Calculations on orthorhombic Fe3CoB2 (Fmm2) (+2.4% uniaxial strain along [010], other dimensions held) with DFT-PBE yield a DOS near E_F (about ±0.2 eV) of 0.775 states/eV per atom, a spin polarization P close to the Fermi level of -23.20 %, a highest spin moment of any atom of 2.056 μB, a strain energy E_s of 6.623 meV/atom and a tension-positive uniaxial stress of 9.094 GPa.
With DFT-HSE06, we obtain for BiAl3O6 (R3) a calculated minimum direct band gap of 4.024 eV.
With DFT-r2SCAN, we obtain for PbZn4SeTe4 (R3m) a density of 5.811 g/cm3, an average nearest-neighbor distance of 2.639 Å, a unit-cell parameter a of 4.290 Å, a unit cell dimension c of 56.90 Å and a ⟨d_NN⟩ (Zn site, 4-fold coordination) of 2.617 Å.
Calculations on orthorhombic TaWN2 (Pmm2) (+3% biaxial strain in the (010) plane, other dimensions held) with PET-OMat-S (machine-learned potential) (remark: without LO-TO splitting) yield a highest-frequency Γ mode without LO–TO splitting of 545 cm⁻¹.